Computed values

| Formula | Symmetry | Case | Theory | Remark | Result |
|---|---|---|---|---|---|
| rhodium cobalt selenide Rh₂CoSe₆ | C2/m, No. 12 | - | r2SCAN | without LO-TO splitting | top zone-centre optical mode 282 cm^-1 |
| intermetallic Mg₅YPt | Cmcm, No. 63 | Cu_{Pt}, sublattice concentration 1/6 | r2SCAN | - | DOS within ~0.4 eV of EF 0.454 states/eV per atom |
| intermetallic CaAu₂In (10-10) surface | P6₃/mmc, No. 194 | 4.1 Å thick | r2SCAN | - | DOS within ~0.2 eV of EF 0.356 states/eV per atom |
| TiRu3RhAl3 | P4mm | - | SevenNet-0 (machine-learned potential) | - | frequency of the lowest Γ-point optical mode (negative values denote imaginary frequencies) 70.15 cm^-1 |